compound & symmetry & case & method & remark & result & measured \\
\hline
orthorhombic Nb-Ag compound Nb$_5$Ag & Cmmm, No. 65 & under uniaxial strain of +3% in the [100] direction & HSE06 & - & density of states within about 0.2 eV of the Fermi level 0.672 states/eV per atom; energy relative to the unstrained cell 7.996 meV/atom; uniaxial stress, positive in tension 4.978 GPa & - \\
SiO2 & Pnma & - & r²SCAN & - & density 3.959 g/cm³; mean distance to the nearest neighbour 1.763 Å; lattice constant a 8.662 Å; lattice constant b 2.670 Å; lattice constant c 4.359 Å; mean distance from the Si site to its 7 nearest neighbours 1.909 Å & SiO2 (phase not stated): density = 2.65 g/cm³ (crystalline) \\
hexagonal Mo$_4$ZnC$_2$P & P$\bar{6}$m2, No. 187 & - & MACE-MPA-0 (machine-learned potential) & - & formation energy -0.2 eV/atom & - \\
TiTa2CN2 & P3m1 & - & r²SCAN & - & magnetic moment 0.1 μB/atom & - \\
rhombohedral MgCd$_6$SeTe$_6$ & R3m, No. 160 & - & LDA & - & volume 32 Å³/atom & - \\
Hf2SnSTeSe4 & P1, no. 1 & - & PBEsol & doubtful: it includes the strain energy of another functional's geometry & formation energy -0.9 eV/atom & - \\
ZnPbSn2P3Sb & P1 & - & PBE0 & - & calculated band gap 1.1 eV & - \\
monoclinic cesium gallium selenide CsGaSe$_2$ & C2/c, No. 15 & - & r²SCAN+D3(BJ) & - & calculated smallest direct gap 3.071 eV & - \\
trigonal Al$_3$AsSb$_2$ & P3m1, No. 156 & biaxially strained by -2.4% in the (0001) plane & r²SCAN & - & volume 26 Å³/atom & - \\
orthorhombic cadmium zinc telluride CdZnTe$_2$ & Pmm2, No. 25 & biaxially strained by -2% in the (001) plane & HSE06 & - & lowest optical phonon at the zone centre (negative if imaginary) 28.44 cm⁻¹ & - \\
monoclinic HfZr$_2$BC & C2/c, No. 15 & - & HSE06 & - & calculated band gap 0.0 eV & - \\
tetragonal potassium cadmium zirconium oxide K$_2$CdZrO$_4$ & I$\bar{4}$, No. 82 & - & r²SCAN & - & volume 19 Å³/atom & - \\
orthorhombic scandium indium zirconium nitride ScInZr$_2$N$_4$ & Cmmm, No. 65 & - & PBEsol & - & volume 12 Å³/atom & - \\
TaFeNiAl & F-43m & - & HSE06 & - & volume 13 Å³/atom & - \\
tetragonal Mn-Fe-Ni compound MnFe$_2$Ni & I4/mmm, No. 139 & (001) plane strained biaxially by +2%, remaining dimensions unchanged & r²SCAN-L & - & calculated band gap 0.0 eV & - \\
monoclinic Ba$_2$La$_2$O$_2$Se$_3$ & C2/m, No. 12 & - & r²SCAN & doubtful & hole mass (harmonic mean over directions) 0.710 m_e & - \\